Calculated properties

amorphous Ga20S44Se36 | r2SCAN+rVV10 (remark: a learned potential made the glass; this method failed its lab check; its conductivities tend to be low) | thermal conductivity (Allen-Feldman, 300 K) 0.164 W/mK | Dth at 300 K 0.115 mm²/s